{"formula": "α-cristobalite SiO2(101) with 4.9 single silanols per nm²", "case": "band of the O-H stretch of hydrogen-bonded OH bonded to Si (one mode per cell) at the reacting site after the step Hf-O-H* + TiCl4 → Hf-O-TiCl3* + HCl (earlier: HfCl4 binds at O-H and loses Cl as HCl, then H2O replaces the grafted group's Cl with OH, releasing HCl (three times)), 1.6 nm² cell", "xc": "r2SCAN+rVV10", "remark": "such values missed their lab check in r2SCAN+rVV10; the product may have lower forms; rough for a hydrogen-bonded group", "anharmonic wavenumber (Morse estimate) [cm-1]": 3294}